DFT results

cubic TcPdAs6 in #201 / r²SCAN, Reuss's bound at 300 K / r2SCAN Reuss-averaged bulk modulus at room temperature 111.2 GPa